Calculated properties

cation-codoped polar orthorhombic ZrO$_{2}$ containing Lu (3.12% of cation sites) and Nb (3.12% of cation sites), zero stress, single Zr$_{30}$LuNbO$_{64}$ SQS, single domain, axis 1 ∥ long axis, axis 3 ∥ P (fluorite reference) by LDA (remark: not checked against measurements) → elastic modulus C11 398 GPa, elastic modulus C22 390 GPa, elastic modulus C33 369 GPa, elastic modulus C23 132 GPa, elastic modulus C13 127 GPa, elastic modulus C12 164 GPa
wurtzite AlN with 25% B on the cation sublattice, fully relaxed, single Al$_{36}$B$_{12}$N$_{48}$ SQS, single domain by HSE06 (remark: not checked against measurements) → elastic modulus C11 458 GPa, elastic modulus C12 155 GPa, elastic modulus C13 123 GPa, elastic modulus C33 410 GPa, elastic modulus C44 137 GPa
wurtzite GaN with 12.5% Sr and 12.5% Ti on the cation sublattice, fully relaxed, single Ga$_{36}$Sr$_{6}$Ti$_{6}$N$_{48}$ SQS, single domain by PBEsol (remark: not checked against measurements) → elastic modulus C11 247 GPa, elastic modulus C12 121 GPa, elastic modulus C13 98 GPa, elastic modulus C33 261 GPa, elastic modulus C44 65 GPa
wurtzite AlN with 16.7% Ca and 16.7% Si on the cation sublattice, (0001) layer biaxially strained by -1%, one quasi-random Al$_{32}$Ca$_{8}$Si$_{8}$N$_{48}$ structure, one polar domain by PBEsol (remark: not checked against measurements) → elastic modulus C11 305 GPa, elastic modulus C12 135 GPa, elastic modulus C13 102 GPa, elastic modulus C33 293 GPa, elastic modulus C44 81 GPa
polar orthorhombic (Pca21) HfO2 with Sc on 12.5% of the cation sites and compensating vacancies on 3.12% of the O sites, (001) film at -2% biaxial strain, one quasi-random Hf28Sc4O62 cell, single domain, axis 1 the long one and 3 along the polarization as counted from fluorite by LDA (remark: not checked against measurements) → elastic modulus C11 445 GPa, elastic modulus C22 417 GPa, elastic modulus C33 432 GPa, elastic modulus C23 161 GPa, elastic modulus C13 150 GPa, elastic modulus C12 207 GPa
polar orthorhombic (Pca21) HfO$_{2}$ with Gd on 6.25% of the cation sites and compensating vacancies on 1.56% of the O sites, (111) film, +1% biaxial strain, Hf$_{30}$Gd$_{2}$O$_{63}$ SQS cell, single domain, axis 1 = long axis, axis 3 ∥ P (fluorite reference) by PBEsol (remark: not checked against measurements) → elastic modulus C11 336 GPa, elastic modulus C22 369 GPa, elastic modulus C33 366 GPa, elastic modulus C23 119 GPa, elastic modulus C13 101 GPa, elastic modulus C12 129 GPa
wurtzite GaN with La on 8.33% of the cation sites, (0001) film at -1% biaxial strain, one quasi-random Ga44La4N48 cell, single domain by LDA (remark: not checked against measurements) → elastic modulus C11 318 GPa, elastic modulus C12 148 GPa, elastic modulus C13 114 GPa, elastic modulus C33 353 GPa, elastic modulus C44 76 GPa
wurtzite AlN with 16.7% Mg and 16.7% Ti on the cation sublattice, (0001) layer biaxially strained by +2%, one quasi-random Al$_{32}$Mg$_{8}$Ti$_{8}$N$_{48}$ structure, one polar domain by PBEsol (remark: not checked against measurements) → elastic modulus C11 289 GPa, elastic modulus C12 121 GPa, elastic modulus C13 118 GPa, elastic modulus C33 168 GPa, elastic modulus C44 104 GPa
wurtzite GaN with 8.33% Er on the cation sublattice, fully relaxed, single Ga$_{44}$Er$_{4}$N$_{48}$ SQS, single domain by LDA (remark: not checked against measurements) → elastic modulus C11 327 GPa, elastic modulus C12 139 GPa, elastic modulus C13 113 GPa, elastic modulus C33 339 GPa, elastic modulus C44 86 GPa
polar orthorhombic (Pca21) ZrO$_{2}$ with Ga on 6.25% of the cation sites and compensating vacancies on 1.56% of the O sites, (001) film, +2% biaxial strain, Zr$_{30}$Ga$_{2}$O$_{63}$ SQS cell, single domain, axis 1 = long axis, axis 3 ∥ P (fluorite reference) by LDA (remark: not checked against measurements) → elastic modulus C11 274 GPa, elastic modulus C22 356 GPa, elastic modulus C33 354 GPa, elastic modulus C23 121 GPa, elastic modulus C13 98 GPa, elastic modulus C12 90 GPa
wurtzite AlN with 16.7% Ca and 8.33% Ta on the cation sublattice, fully relaxed, single Al$_{36}$Ca$_{8}$Ta$_{4}$N$_{48}$ SQS, single domain by PBEsol (remark: not checked against measurements) → elastic modulus C11 272 GPa, elastic modulus C12 123 GPa, elastic modulus C13 111 GPa, elastic modulus C33 229 GPa, elastic modulus C44 77 GPa
polar orthorhombic (Pca21) HfO$_{2}$ with Tb on 12.5% of the cation sites and compensating vacancies on 3.12% of the O sites, zero stress, single Hf$_{28}$Tb$_{4}$O$_{62}$ SQS, single domain, axis 1 ∥ long axis, axis 3 ∥ P (fluorite reference) by r²SCAN+rVV10 (remark: not checked against measurements) → elastic modulus C11 342 GPa, elastic modulus C22 383 GPa, elastic modulus C33 386 GPa, elastic modulus C23 134 GPa, elastic modulus C13 116 GPa, elastic modulus C12 150 GPa
wurtzite GaN with La on 41.7% of the cation sites, stress-free, one quasi-random Ga28La20N48 cell, single domain by HSE06 (remark: not checked against measurements) → elastic modulus C11 145 GPa, elastic modulus C12 89 GPa, elastic modulus C13 92 GPa, elastic modulus C33 178 GPa, elastic modulus C44 37 GPa
ZrO$_{2}$ (polar orthorhombic, Pca2_1) co-doped with Y on 12.5% and Ge on 6.25% of cation sites, with charge-compensating vacancies on 3.12% of the O sublattice, zero stress, single Zr$_{26}$Y$_{4}$Ge$_{2}$O$_{62}$ SQS, single domain, axis 1 ∥ long axis, axis 3 ∥ P (fluorite reference) by PBEsol (remark: not checked against measurements) → elastic modulus C11 293 GPa, elastic modulus C22 351 GPa, elastic modulus C33 338 GPa, elastic modulus C23 116 GPa, elastic modulus C13 97 GPa, elastic modulus C12 120 GPa
polar orthorhombic (Pca21) ZrO$_{2}$ with Be on 3.12% of the cation sites and compensating vacancies on 1.56% of the O sites, (001) film, 0% biaxial strain, Zr$_{31}$BeO$_{63}$ SQS cell, single domain, axis 1 = long axis, axis 3 ∥ P (fluorite reference) by r2SCAN (remark: not checked against measurements) → elastic modulus C11 321 GPa, elastic modulus C22 358 GPa, elastic modulus C33 352 GPa, elastic modulus C23 110 GPa, elastic modulus C13 100 GPa, elastic modulus C12 128 GPa
polar orthorhombic (Pca21) HfO2 with Sc on 6.25% of the cation sites and compensating vacancies on 1.56% of the O sites, (001) film at -1% biaxial strain, one quasi-random Hf30Sc2O63 cell, single domain, axis 1 the long one and 3 along the polarization as counted from fluorite by LDA (remark: not checked against measurements) → elastic modulus C11 445 GPa, elastic modulus C22 413 GPa, elastic modulus C33 421 GPa, elastic modulus C23 150 GPa, elastic modulus C13 147 GPa, elastic modulus C12 192 GPa